First-principles data

Task: estimate the r2SCAN+U+rVV10 result for NaMgMnBr5 (C2/c).
Answer: magnitude of CQ(Mg) 3.00 MHz, maximum magnesium nuclear quadrupole resonance (NQR) frequency 0.799 MHz, principal component of the electric field gradient at the manganese site 1.52 ×10²¹ V/m², quadrupole asymmetry parameter for manganese 0.45, magnitude of CQ(Mn) 12.1 MHz and maximum manganese nuclear quadrupole resonance (NQR) frequency 3.51 MHz

Q: What does r2SCAN give for AlFe3Y2 (P63/mmc, No. 194)?
A: The principal component of the electric field gradient at the yttrium site is 0.20 ×10²¹ V/m², the quadrupole asymmetry parameter for yttrium is 0.00, the principal component of the electric field gradient at the iron site is -5.54 ×10²¹ V/m², the quadrupole asymmetry parameter for iron is 0.01, the principal component of the electric field gradient at the aluminum site is -1.01 ×10²¹ V/m² and the quadrupole asymmetry parameter for aluminum is 0.00.

Q: What does r2SCAN give for β-tellurium(VI) oxide?
A: The elastic stiffness constant C11 is 231 GPa, the elastic stiffness constant C12 is -20.7 GPa, the elastic stiffness constant C13 is 92.0 GPa, the elastic stiffness constant C33 is 299 GPa, the elastic stiffness constant C44 is 184 GPa and the elastic stiffness constant C14 is -81.6 GPa.

Q: What does r2SCAN give for O12SbY6 (R-3, No. 148)?
A: The DOS(EF) (with SOC) is 0.43 per eV per atom.